Simulation summary

crystal	symmetry	system	functional	result
Sr2ZnCuAs2	P-6m2	-	PET-MAD-S 1.6 (machine-learned potential)	lowest optical-branch frequency at the BZ center (negative for an imaginary mode) 53.92 1/cm
LiAgZnSiSe3Te	P1	-	PBEsol	lowest optical-branch frequency at the BZ center (negative for an imaginary mode) 44.35 1/cm
B2NP	I-42d	-2% uniaxial strain along [100]	PBEsol	lowest optical-branch frequency at the BZ center (negative for an imaginary mode) 390.6 1/cm; lattice thermal conductivity at 300 K, averaged over x, y and z 235.2 W m-1 K-1; κ_lat ⊥ c at 300 K 244.3 W m-1 K-1; c-axis κ_lat at 300 K 217.1 W m-1 K-1; κ_l,avg (300 K, no isotope scattering) 253.1 W m-1 K-1
RbScMnCl6	P312	-	r2SCAN	lowest optical-branch frequency at the BZ center (negative for an imaginary mode) 57.18 1/cm
Ba3TiZr2O9	P-3m1	-	MACE-MPA-0 (machine-learned potential)	lowest optical-branch frequency at the BZ center (negative for an imaginary mode) 67.15 1/cm
Ti4PtPd	P4/mmm	-	r2SCAN	lowest optical-branch frequency at the BZ center (negative for an imaginary mode) 92.35 1/cm
InHBrI	R3m	lattice parameters set to YHBrI values	rVV10	lowest optical-branch frequency at the BZ center (negative for an imaginary mode) -223.3 1/cm
In3AlN3Sb	P3m1	-	r2SCAN	lowest optical-branch frequency at the BZ center (negative for an imaginary mode) 44.57 1/cm
Ga3AlN3Sb	Cm	biaxially strained by -2.4% in the (001) plane	PET-OMat-S (machine-learned potential)	lowest optical-branch frequency at the BZ center (negative for an imaginary mode) 101.2 1/cm
Au2In2BiSb	P-4m2	+2% biaxial strain in the (001) plane	PBEsol	lowest optical-branch frequency at the BZ center (negative for an imaginary mode) 41.17 1/cm
Ca4Ag3AuP4	Imm2	-	PBEsol	lowest optical-branch frequency at the BZ center (negative for an imaginary mode) 40.15 1/cm
MgAg2SbS4	I-42m	-	PBEsol	lowest optical-branch frequency at the BZ center (negative for an imaginary mode) 38.43 1/cm